Calculations on Na3Sc2MoO6 (C2/m) with r2SCAN+U yield a magnitude of the Mo quadrupole coupling constant of 1.01 MHz and a maximum molybdenum nuclear quadrupole resonance (NQR) frequency of 0.304 MHz.
Calculations on tetragonal CaCrNiP$_{2}$ (I-4m2) with r2SCAN yield a magnitude of the Cr quadrupole coupling constant of 2.72 MHz, a maximum chromium nuclear quadrupole resonance (NQR) frequency of 1.36 MHz, an electric field gradient (EFG) V$_{zz}$ at nickel nuclei of 0.36 ×10²¹ V/m², a Ni quadrupolar asymmetry parameter η$_{Q}$ of 0.00, a magnitude of the Ni quadrupole coupling constant of 1.41 MHz and a maximum nickel nuclear quadrupole resonance (NQR) frequency of 0.707 MHz.
Calculations on tetragonal CoPdZr$_{6}$ (I4/mmm) with r2SCAN yield a magnitude of the Pd quadrupole coupling constant of 21.0 MHz and a maximum palladium nuclear quadrupole resonance (NQR) frequency of 6.30 MHz.
Calculations on KSrCrO4 (Pnma) with r2SCAN+U yield a magnitude of the Sr quadrupole coupling constant of 48.0 MHz, a maximum strontium nuclear quadrupole resonance (NQR) frequency of 7.46 MHz, an electric field gradient (EFG) V$_{zz}$ at chromium nuclei of 9.49 ×10²¹ V/m², a Cr quadrupolar asymmetry parameter η$_{Q}$ of 0.13, a magnitude of the Cr quadrupole coupling constant of 34.4 MHz and a maximum chromium nuclear quadrupole resonance (NQR) frequency of 17.3 MHz.
With r2SCAN, we obtain for orthorhombic CaCu$_{4}$La (Immm) a magnitude of the La quadrupole coupling constant of 18.7 MHz, a maximum lanthanum nuclear quadrupole resonance (NQR) frequency of 3.80 MHz, an electric field gradient (EFG) V$_{zz}$ at copper nuclei of 4.74 ×10²¹ V/m², a Cu quadrupolar asymmetry parameter η$_{Q}$ of 0.06, a magnitude of the Cu quadrupole coupling constant of 25.2 MHz and a maximum copper nuclear quadrupole resonance (NQR) frequency of 12.6 MHz.
With r2SCAN, we obtain for tetragonal Co$_{4}$Ga$_{8}$Sc (I4/mmm) a magnitude of the Co quadrupole coupling constant of 6.60 MHz and a maximum cobalt nuclear quadrupole resonance (NQR) frequency of 1.41 MHz.
With r2SCAN, we obtain for monoclinic CuInY$_{4}$ (C2/c) a magnitude of the In quadrupole coupling constant of 149 MHz and a maximum indium nuclear quadrupole resonance (NQR) frequency of 22.9 MHz.
Calculations on Ni2Rh9Cu (P4/mmm) with r2SCAN yield a magnitude of the Cu quadrupole coupling constant of 0.547 MHz and a maximum copper nuclear quadrupole resonance (NQR) frequency of 0.273 MHz.
Calculations on rhombohedral Au$_{4}$MgSc$_{2}$Sn (R-3m) with r2SCAN yield a magnitude of the Mg quadrupole coupling constant of 2.05 MHz, a maximum magnesium nuclear quadrupole resonance (NQR) frequency of 0.614 MHz, an electric field gradient (EFG) V$_{zz}$ at tin nuclei of 3.22 ×10²¹ V/m² and a Sn quadrupolar asymmetry parameter η$_{Q}$ of 0.00.
With r2SCAN, we obtain for monoclinic CaF$_{6}$Rb$_{2}$Sr (P2$_{1}$/c) a magnitude of the Sr quadrupole coupling constant of 6.20 MHz, a maximum strontium nuclear quadrupole resonance (NQR) frequency of 1.03 MHz, an electric field gradient (EFG) V$_{zz}$ at calcium nuclei of 0.28 ×10²¹ V/m², a Ca quadrupolar asymmetry parameter η$_{Q}$ of 0.23, a magnitude of the Ca quadrupole coupling constant of 0.273 MHz and a maximum calcium nuclear quadrupole resonance (NQR) frequency of 0.058 MHz.
With r2SCAN, we obtain for tetragonal Ag$_{2}$MnS$_{4}$Sr (I-42m) a magnitude of the S quadrupole coupling constant of 13.7 MHz and a maximum sulfur nuclear quadrupole resonance (NQR) frequency of 7.87 MHz.
With r2SCAN, we obtain for tetragonal CaLa$_{2}$Pt$_{2}$ (P4/mbm) a magnitude of the La quadrupole coupling constant of 32.3 MHz and a maximum lanthanum nuclear quadrupole resonance (NQR) frequency of 6.45 MHz.
Calculations on tetragonal Co$_{2}$La$_{2}$Mg (P4/mbm) with r2SCAN yield a magnitude of the Mg quadrupole coupling constant of 3.14 MHz, a maximum magnesium nuclear quadrupole resonance (NQR) frequency of 0.942 MHz, an electric field gradient (EFG) V$_{zz}$ at cobalt nuclei of 4.96 ×10²¹ V/m², a Co quadrupolar asymmetry parameter η$_{Q}$ of 0.01, a magnitude of the Co quadrupole coupling constant of 50.3 MHz and a maximum cobalt nuclear quadrupole resonance (NQR) frequency of 10.8 MHz.
With r2SCAN, we obtain for monoclinic Al$_{3}$Cu$_{2}$Sr$_{2}$ (C2/m) a magnitude of the Cu quadrupole coupling constant of 10.3 MHz and a maximum copper nuclear quadrupole resonance (NQR) frequency of 5.38 MHz.
With r2SCAN+U, we obtain for triclinic ClMnO$_{6}$Se$_{2}$Sm (P-1) a magnitude of the Cl quadrupole coupling constant of 3.85 MHz and a maximum chlorine nuclear quadrupole resonance (NQR) frequency of 2.03 MHz.
With r2SCAN, we obtain for rhombohedral F$_{8}$Li$_{3}$Na$_{3}$Zn (R-3m) a magnitude of the Li quadrupole coupling constant of 0.041 MHz, a maximum lithium nuclear quadrupole resonance (NQR) frequency of 0.021 MHz, an electric field gradient (EFG) V$_{zz}$ at zinc nuclei of 1.50 ×10²¹ V/m², a Zn quadrupolar asymmetry parameter η$_{Q}$ of 0.00, a magnitude of the Zn quadrupole coupling constant of 4.41 MHz and a maximum zinc nuclear quadrupole resonance (NQR) frequency of 1.32 MHz.